Calculated properties

- (benzene)(1,3-cyclohexadiene)ruthenium adsorbed on bare β-Mo2N(001), coverage 0.69 per nm², intact: r2SCAN+rVV10 (remark: partly dissociated, with a bond stretched by over 18%; the surface is metastable, as it has a lower form) shortest bond from adsorbate Ru to surface N 2.11 Å, largest change in Ru-C bond length on adsorption 1.939 Å